Computed values

r2SCAN run on LuNa3F7 (space group Cm, no. 8) finished: nearest neighbours (Lu–F) = 2.12 Å, nearest neighbours (Na–F) = 2.24 Å
r2SCAN run on Sn4IrRh2 (space group C2/m, no. 12) finished: states at Fermi level with spin-orbit coupling = 0.40 per eV per atom
r2SCAN run on NaCdIn2P3O12 (space group C2/c, no. 15) finished: distance to the next valence band = 0.00 eV
r²SCAN+SOC run on AgTe (space group Pnma, no. 62) finished: valence spin splitting = 0.00 meV, valence spin splitting coefficient α = 0.00 eV Å, conduction spin splitting = 0.00 meV, conduction spin splitting coefficient α = 0.00 eV Å